As measured, BN (cubic, F-43m) has a hole mobility of 500 cm²/(V s) (300 K, p-type, acceptor concentration 5e18 cm-3).
Q: What does PBEsol on HSE06 bands+SOC give for boron nitride (BN) (F-43m, #216) ((001)-plane biaxial strain: -1.5%) (remark: doubtful)?
A: The hole mobility μh normal to the plane of strain at 300 K is 642.6 cm2/V·s.

Experiment gives unstrained BP (F-43m) a hole mobility of 500 cm²/(V s) (300 K, drift mobility, purest material).
Task: estimate the PBEsol on HSE06 bands+SOC result for wurtzite boron phosphide (P63mc, #186) ((11-20)-plane biaxial strain: +1.6%).
Answer: hole mobility μh normal to the plane of strain at 300 K 5702 cm2/V·s